Simulation summary

SnGeSi4 [Imm2], neutral Si vacancy (next to 2 Ge and 2 Si), 30-atom cell, from the pure elements
functional: SevenNet-l3i5 (machine-learned potential)
formation energy: 2.33 eV